Calculated properties

r2SCAN predicts that CrReRuP [I-4] has a net spin moment of 0.00 Bohr magnetons per atom.

r²SCAN+rVV10 predicts that BaNaSb [P-62m, No. 189] has a net spin moment of 0.00 Bohr magnetons per atom.

r²SCAN+U predicts that CoAg2F7 [P-1, No. 2] has a maximum magnetic moment on an individual atom of 3.10 Bohr magnetons, a magnetization of 0.00 T and an energy of the lowest non-ferromagnetic order relative to the ferromagnetic state of -144 meV per magnetic atom.

r2SCAN predicts that Lu2ZrO8Se [I-42m, No. 121] has a mean atomic volume of 11.8 Å3/atom.